Computed values

Ge2ON2 (Cmc2_1) was studied in r²SCAN, where its elastic constant (C11) equals 182 GPa, its elastic constant (C12) equals 42.9 GPa, its elastic constant (C13) equals 32.0 GPa, its elastic constant (C22) equals 159 GPa, its elastic constant (C23) equals 17.1 GPa and its elastic constant (C33) equals 253 GPa.